First-principles data

Within r2SCAN+U, FrUI6 (space group #5) is found to have an occupation n_6d per U atom of 2.7, an occupation n_5f per U atom of 2.8, a DOS-weighted average of E − E_VBM over occupied U 5f states of -1.08 eV, an occupation n_5p per I atom of 5.2 and a DOS-weighted average of E − E_VBM over occupied I 5p states of -1.33 eV.

Rb3Ca2Cl7 (space group #139) was studied in r2SCAN+rVV10, where its average partial charge on rubidium by Bader partitioning equals 0.89 e, its average partial charge on calcium by Bader partitioning equals 1.58 e and its average partial charge on chlorine by Bader partitioning equals -0.83 e.